Computed values

clean platinum (111) surface, ordered monolayer of the carboxylic acid C5H10O2 (R-COOH → RCOO* + ½ H2, R = butyl), coverage 4.28 molecules nm⁻², 2 per surface cell; rev-vdW-DF2 (remark: not checked against measurements); reaction energy per molecule (from the uncoated surface and the gas, negative if favourable): -0.64 eV; reaction energy per area (from the uncoated surface and the gas, negative if favourable): -2.7 eV/nm²; work function of the uncoated surface: 5.99 eV